Calculated properties

r²SCAN gives TaZrCN [R3m] a ρ0λ within the basal plane of 8.042 10⁻¹⁶ Ω m² and a c-axis resistivity scaling figure of merit (ρ0λ) of 14.33 10⁻¹⁶ Ω m².

GGA-PBEsol predicts that nickel boride (NiB) [P6_3/mmc] has a ρ0λ within the basal plane of 7.029 10⁻¹⁶ Ω m² and a c-axis resistivity scaling figure of merit (ρ0λ) of 7.299 10⁻¹⁶ Ω m².